Calculated properties

Formula, Space group, Case, Theory, ¹⁷O quadrupole coupling constant [MHz], Spin density integrated over the atom's Voronoi cell [electrons]
α-quartz SiO2, P3221, "interstitial Ir, charge +1, spin 1, about C2 symmetry, nucleus: O with 2 Si at 1.61 Å, 3.45 Å from the atom with the most spin, mean of 2 alike", r2SCAN on HSE06 geometries, -5.17, 0.009